First-principles data

monoclinic CsZn₄(BO₃)₃ [P2/c, monoclinic]
functional: r2SCAN
calculated bandgap: 3.50 eV

Sr<sub>2</sub>HfGeO<sub>6</sub> [No. 87], (001) facet
functional: HSE06, as a correction to r²SCAN
remark: from the mean of two faces 2.0 eV apart; about 1.9 eV more on a face of like energy
depth of the HSE06 conduction band minimum below the vacuum level: -0.58 eV
ionisation potential at the HSE06 level: 5.82 eV